Computed values

At the HSE level, the vacancy–Si complex (VB–SiB) in h-BN (at the measured lattice, charge -3, spin 1/2, about C1 symmetry, nucleus: N with 2 B at 1.41 to 1.45 Å and 1 Si at 1.71 Å, 1.71 Å from the atom with the most spin) shows a ¹⁴N Fermi contact hyperfine constant of 5.54 MHz, an axial part b of the ¹⁴N hyperfine interaction (A∥ = a_iso + 2b) of 1.86 MHz, a spin density integrated over the atom's Voronoi cell of 0.032 electrons, a net s-electron spin within the atom's projector augmented-wave sphere of 0.002 electrons and a p contribution to the site's PAW-sphere spin magnetisation of 0.019 electrons.
At the DD-PBE0 on HSE06 geometries level, Sc on Al's site next to interstitial N in wurtzite AlN in P63mc (charge 0, spin 1/2, about Cs symmetry, nucleus: N with 1 N at 1.34 Å, 2 Al at 1.81 to 2.03 Å and 1 Sc at 2.08 Å, part of the defect and with the most spin, mean of 2 alike) shows a ¹⁴N Fermi contact hyperfine constant of 16.3 MHz, an axial part b of the ¹⁴N hyperfine interaction (A∥ = a_iso + 2b) of 22.0 MHz, an e²Qq/h (¹⁴N) of -4.14 MHz and a spin density integrated over the atom's Voronoi cell of 0.405 electrons.